Q: What does rSCAN give for BaYLiSSe2 in Cmcm (on the lattice of BaScLiSSe2)?
A: The calculated electronic band gap is 1.7 eV.

Q: What does vdW-DF2 give for LuMn2Sn2 in I4/mmm (remark: not the ground state)?
A: The density of electronic states g(E) within roughly 0.2 eV on either side of the Fermi level is 0.934 states/eV per atom, the near-EF spin polarization is -42.37 % and the maximum atom-resolved spin moment is 3.519 Bohr magnetons.

Q: What does MS-B86bl give for Pb6Hg2TeSSe6 in I4mm?
A: The density of electronic states g(E) within roughly 0.4 eV on either side of the Fermi level is 0.238 states/eV per atom.

Q: What does r²SCAN give for Sc2InSbO6 in R3?
A: The bulk modulus is 138 GPa.

Task: estimate the PET-OMat-S (machine-learned potential) result for Ti3Ni2Si3Ge in Cm.
Answer: frequency of the lowest Γ-point optical mode (negative values denote imaginary frequencies) 93.56 cm⁻¹

Task: estimate the DD-r²SCANH result for ordered Mg0.6Hg0.4Se in I-4m2 (+1.5% biaxial (001) strain at constant perpendicular cell length).
Answer: calculated electronic band gap 1.5 eV

Q: What does PBEsol give for Fe2ZrGe2 in I4/mmm (remark: doubtful)?
A: The density of electronic states g(E) within roughly 0.2 eV on either side of the Fermi level is 1.023 states/eV per atom and the maximum atom-resolved spin moment is 1.002 Bohr magnetons.

Q: What does HSE06 give for Sr2OPo in P4/nmm?
A: The calculated Eg (direct) is 2.638 eV.

Task: estimate the PBEsol result for Cu2HgGeS2Te2 in C2.
Answer: atomic volume 23 A^3/atom

Task: estimate the PBEsol result for V2Fe2PtNi3 in I4mm.
Answer: S-wave velocity of the polycrystalline material 3.173 km/s and elastic Debye temperature θD 464.6 K

Q: What does HSE06+D3 give for HfPt2S2Se4 in P3m1 (-1.6% biaxial strain in the (0001) plane)?
A: The out-of-plane strain normal to (0001) is 2.414 %.

Task: estimate the LDA result for stannite Cu2ZnSiTe4 in I-42m (+3% uniaxial strain along [110], other dimensions held).
Answer: calculated electronic band gap 0.0 eV
As measured, unstrained Cu2ZnSiTe4 (tetragonal, I-42m) has a band gap of 1.47 eV.

Task: estimate the PBEsol result for TaWTi3C5 in R3m.
Answer: formation energy per atom -0.7 eV per atom

Q: What does r²SCAN give for Pt4NiCu5 in C2/m?
A: The formation energy per atom is -0.1 eV per atom.

Task: estimate the MACE-MPA-0 (machine-learned potential) result for ZrCrGe in I4/mmm (remark: not the ground state; without LO-TO splitting).
Answer: top zone-centre optical mode 265 cm⁻¹

Q: What does PBEsol give for Sn2BiAsSe2S3 in Cm?
A: The power reflection coefficient at 589 nm is 55.79 %, the RI at 589 nm is 3.697, the RI at 193 nm is 1.160 and the optical constant k at λ = 193 nm is 1.702.